DFT results

| formula | theory | remark | result |
|---|---|---|---|
| interface between Co3Au and amorphous Al2O3 | r²SCAN | a learned potential made the glass; this method failed a lab check: effective work function on HfO₂ | Φm,eff 4.64 eV |
| Y contact on SiGe(100) | r2SCAN with HSE06 band edges | - | φBn 0.232 eV; φBp 0.802 eV |
| interface between Ru3Zr and amorphous Al2O3 | r²SCAN | a learned potential made the glass; this method failed a lab check: effective work function on HfO₂ | Φm,eff 4.19 eV |
| bilayer CoC2N2S2 | r2SCAN+rVV10 | - | work of separation 0.222 J m⁻²; interfacial shear stiffness 12.1 GPa/nm; vdW gap between facing atomic planes 2.72 Å |
| 1L-WSSe (S side down) on a NbSe2 electrode | r2SCAN+rVV10 | - | unrelaxed separation energy per unit area 0.303 J m⁻²; interfacial spacing 3.34 Å; WF of the contact 5.75 eV; vacuum level (VL) shift due to the added sheet -0.971 eV |
| tetragonal Ba2TiSi2O8(100) on a rhombohedral NiTiO3(0001) substrate | r2SCAN+rVV10 | - | work of separation 1.28 J m⁻²; shortest film–substrate distance 1.99 Å; interface dipole (ID) -0.375 eV |
| Ag(001) on N-ended Ta2N(11−21) (ε-Fe2N structure) | r2SCAN+rVV10 | - | work of separation 1.58 J m⁻²; Wad (capped at 2γ_metal) 1.58 J m⁻²; angle of contact 77.2 degrees; interfacial separation 1.78 Å |
| monoclinic Ta2O5(100) covered by body-centered cubic Nb(110), fit 2 | r2SCAN+rVV10 with HSE06 band edges | this method failed a lab check: a barrier's change between two metals on one substrate | φBn 0.290 eV; φBp 4.40 eV |
| BaNb on amorphous ZrO2 | r²SCAN | a learned potential made the glass | work function of the separated electrode 2.36 eV; unrelaxed interfacial separation energy per unit area 2.45 J m⁻² |
| MnTl on amorphous Al2O3 | r²SCAN | a learned potential made the glass | work function of the separated electrode 3.64 eV; unrelaxed interfacial separation energy per unit area 0.346 J m⁻² |
| P6/mmm YSi2(11-20) on Fd-3m Ge(111) | r2SCAN+rVV10 | this method failed a lab check: work of separation | work of separation 1.44 J m⁻² |
| monoclinic NbAs2(10-1) on an orthorhombic Ca3VN3(010) substrate | r2SCAN+rVV10 | - | shortest film–substrate distance 2.93 Å; interface dipole (ID) 2.65 eV |
| C-type Lu2Si2O7(110) covered by hexagonal Mg(0001) | r2SCAN+rVV10 with HSE06 band edges | this method failed a lab check: a barrier's change between two metals on one substrate | φBn 1.32 eV; φBp 5.40 eV |
| monolayer BiI3 stacked on monolayer HfNBr | HSE06 with r2SCAN's spin-orbit shift | - | calculated band gap of HfNBr 2.97 eV; calculated band gap of BiI3 2.16 eV |
| P2/c ZnWO4(010) on F-43m GaN(110) | r2SCAN+rVV10 | - | work of separation 0.820 J m⁻²; shortest film–substrate distance 2.07 Å; interface dipole (ID) -0.335 eV |
| I-42d CuGaS2(110) on P-3m1 Mg3Nb6O11(11-20) | r2SCAN+rVV10 | - | work of separation 1.17 J m⁻²; shortest film–substrate distance 1.89 Å; interface dipole (ID) 1.61 eV |
| tetragonal BaO2(110) on a tetragonal CuInSe2(101) substrate | r2SCAN+rVV10 | - | work of separation 0.453 J m⁻²; shortest film–substrate distance 1.91 Å; interface dipole (ID) -1.62 eV |
| F-43m CdTe(110) on P63/mmc LiO(10-12) | r2SCAN+rVV10 | - | work of separation 0.701 J m⁻²; shortest film–substrate distance 2.27 Å; interface dipole (ID) 0.592 eV |
| interface between Ti3Hf and amorphous HfO2 | r2SCAN with HSE06 band edges | a learned potential made the glass; doubtful | φBp 4.38 eV |
| tetragonal ZrSiS(001) on a cubic TaN(100) substrate | r2SCAN+rVV10 | - | work of separation 1.17 J m⁻²; shortest film–substrate distance 2.68 Å; ΔΦ (ZrSiS relative to TaN) 1.61 eV |
| Ag(111)/Sc2O3(110) interface | r2SCAN+rVV10 with HSE06 band edges | - | φBn 2.69 eV |
| cubic KMgF3(100) on a tetragonal Bi2OS2(001) substrate | r2SCAN+rVV10 | - | work of separation 0.808 J m⁻²; shortest film–substrate distance 2.65 Å; interface dipole (ID) -0.470 eV |
| trigonal Li2CeP2(0001)/rhombohedral SnSb2Te4(0001) | r2SCAN+rVV10 with HSE06 band edges | - | valence band offset Ev(Li2CeP2) − Ev(SnSb2Te4) -0.342 eV; conduction band offset Ec(Li2CeP2) − Ec(SnSb2Te4) 0.875 eV |
| interface between La3Hf and amorphous HfSiO4 | r²SCAN | a learned potential made the glass | work function of the separated electrode 2.66 eV |